RPBE//rev-vdW-DF2 predicts that H2O adsorbed on Mo(110) with a precoverage of 1.8 CH2CHCHCH2 nm⁻² (A = 1.12 nm²) (remark: the same calculation in rev-vdW-DF2 missed its lab check on clean surfaces; the layer has a lower arrangement that the search missed) has a binding energy to the surface (negative if bound) of -0.16 eV and an adsorption energy penalty vs. the clean surface (positive = weaker binding) of 0.13 eV.

rev-vdW-DF2 gives H2O* on Ru(10-15) bearing 1.2 pre-adsorbed 1,3-cyclohexadiene (chd) molecules per nm² (1.69 nm² cell, chd: 1,3-cyclohexadiene) (remark: this method missed its lab check on clean surfaces) a binding energy to the surface (negative if bound) of -0.66 eV.